DFT results

With DFT-LDA, we obtain for a sheet of IrPS3Se in C2/m (2 layers) a calculated energy band gap of 1.3 eV. With GGA-PBEsol, we obtain for Bi2AlGaO6 in Pcc2 a me* of 0.35 m_0. With GGA-PBEsol, we obtain for a PbCs2SbH(010) slab in P2_1/m, no. 11 (7.0 Å thick film) a calculated smallest direct gap of 0.955 eV. Calculations on Ba2ZrGeO6 in Fm-3m with HSE yield a calculated largest Eg near the Fermi energy of 5.596 eV and a calculated electronic gap between occupied and empty levels of 5.596 eV. Calculations on the (110) surface of NbCr in Pm-3m (10.8 Å film) with rVV10 yield a work function of 4.7 eV. With PET-OMat-S (machine-learned potential), we obtain for CoRu5 in R32, no. 155 a V/N of 13 Å^3/atom. Calculations on a (11-20)-oriented film of Sr2Ba5 (film thickness ~10 Å, {110}-oriented with respect to the parent cubic axes) with vdW-DF3-opt2 yield a work function of 2.7 eV. With SCAN, we obtain for AgCaSr in I4mm, no. 107 a calculated energy band gap of 0.0 eV. With r²SCAN, we obtain for Pt_Ru in AgRuSc4 in P4/mmm, no. 123 (1 in every 4 substituted) a density of states N(E) averaged over approximately EF ± 0.4 eV of 1.169 states/eV per atom. Calculations on the (11-20) surface of V3PO7 in R3m (8.0 Å film) with r2SCAN+D3(BJ)-ATM yield a conduction band minimum below the vacuum level of 4.1 eV. With PET-OMat-S (machine-learned potential), we obtain for Ti4GeC2Bi in P-6m2, no. 187 a lowest optical-branch frequency at the BZ center (negative for an imaginary mode) of 66.46 cm^-1. Calculations on the (11-20) surface of Ta2RuCoSi2 in R-3m (3.9 Å film) with HISS+SOC (remark: doubtful: it includes the strain energy of another functional's geometry) yield an E_surf of 2.1 J/m^2. With SevenNet-l3i5 (machine-learned potential), we obtain for Nb_Ta (q = 0) (next to 8 W) in W8NbTa3 in P3m1, no. 156 (relative to the pure elements, supercell of 36 atoms) a formation energy E_f of 0.2 eV. With TASK, we obtain for a sheet of AuGaTe2 in Ibam (1 layer) an orientationally averaged effective hole mass (harmonic average) of 0.316 m_0. With v2-sregTM, we obtain for V_W (q = 0) in Fe9W2Sc in R-3m, no. 166 (periodic cell with 36 atoms) a density of states N(E) averaged over approximately EF ± 0.4 eV of 0.971 states/eV per atom, a spin polarization around the Fermi energy of 1.56 %, a total spin magnetic moment of the cell of 42.2 Bohr magnetons and a maximum spin magnetic moment on a single atom of 2.108 Bohr magnetons. With r²SCAN, we obtain for V_Al (q = 0) (site 2 of 2) in Al2In5As7 in P1, no. 1 (relative to the pure elements, supercell of 28 atoms) a formation energy E_f of 4.2 eV.